First-principles data

[DFT-HSE06] MnNi3(0001) surface (No. 166), d_slab = 10.1 Å: magnetization M = 1.59 μB per atom
[DFT-HSE06] MnSbS2Br (C2/m), Cr substituting for Mn (next to 4 Br and 2 S), 16.7% Cr: calculated E_gap (HOMO-LUMO) = 1.354 eV, total spin moment m_s of the cell = 29 μ_B, largest local spin magnetic moment μ_spin = 4.536 μ_B
[PET-OMat-S (machine-learned potential)] Ca4GaP (No. 123): C44 = 14.51 GPa, Poisson's ratio (Hill) = 0.270
[rVV10] tantalum disulfide (No. 166), platinum atom occupying a tantalum lattice site (PtTa), 1 in every 8 substituted: substitution energy E_sub = 2.82 eV
[MS0] Ir8Nb (No. 139): density of states within about 0.4 eV of the Fermi energy = 0.893 states/eV per atom
[r²SCAN+SOC] AlN3Zr4 (No. 194), neutral vacancy on the nitrogen sublattice (VN) (site 1 of 2), cell size N_atoms = 48: density of states within about 0.4 eV of the Fermi energy = 0.294 states/eV per atom
[DFT (LDA)] AsCdInS(11-20) surface (No. 160), d_slab = 8.5 Å: calculated min. direct gap = 1.158 eV
[DFT (LDA)] Li2MgN2Zn (No. 160): hole effective mass (harmonic mean over directions) = 0.483 m_0
[HSE12s] AgAuMgY (No. 139): density of states within about 0.4 eV of the Fermi energy = 0.453 states/eV per atom, highest Γ-point phonon frequency of the simulation cell = 210.7 1/cm, ΔH_mix relative to MgYAu2 (P4/mmm) and MgYAg2 (P4/mmm) = -10.51 meV/atom
[DFT-r2SCAN] Bi2La3Li3Sb2 (No. 82): atomic volume = 26.2 Å³/atom
[r²SCAN+SOC] AgHfTa (No. 129), molybdenum atom occupying a tantalum lattice site (MoTa), 1 in every 8 substituted (remark: doubtful: it includes the strain energy of another functional's geometry): substitution energy E_sub = -0.28 eV
[SCAN+rVV10] Ag2MgSSe3Si(010) surface (No. 8), d_slab = 16.2 Å (remark: doubtful: it includes the strain energy of another functional's geometry): γ_surf = 0.55 J/m^2